Calculated properties

Ru2AlGa [P4/mmm]; r²SCAN; lowest optical phonon at the zone centre (negative if imaginary): 96.59 cm⁻¹